Compound, System, Method, Remark, W Bader charge (ground state) [e], q_Bader(W) with the core hole (hole charge included) [e], Full span of initial-state W 4f7/2 XPS shifts within the set of like atoms (highest − lowest) [eV]
pristine tungsten (110) substrate, "surface W atom (bonded to 10 W, and to O and C of the adsorbate; level with the adsorbate-free surface's top heavy atom; one of 2 alike) beside reacted tricarbonyl(2,3-dimethylbutadiene)ruthenium (split into C8H10O2Ru (on W) and CO (on W)), 0.88 nm⁻² coverage", r2SCAN on r2SCAN+rVV10 geometries, other products may be lower, 0.35, -0.21, 0.12